CdZnSSe in P3m1 by PBEsol -> volume per atom 23.6 Å^3/atom
Ca2NF in P-3m1 by r2SCAN -> formation energy per atom -2.17 eV/atom